Calculated properties

## bilayer of BiTeI (Te-Bi-I from the bottom) sliding from AbC AcB to AbC BaC stacking, stacking order: bottom → top, anions: uppercase
r2SCAN+rVV10 results
remark: not checked against measurements
unsigned potential step across a free-standing BiTeI layer on this lattice: 0.380 V
change in the electrostatic potential step (top vacuum minus bottom vacuum): -28.2 mV
half the magnitude of the change in 2D out-of-plane polarization on switching: 0.125 pC/m
interlayer adhesion energy in AbC BaC stacking: 13.70 meV/Å^2
Eb for sliding out of AbC BaC stacking: 20.08 meV per unit cell
energy barrier per unit area for interlayer sliding away from AbC BaC stacking: 1.224 meV/Å^2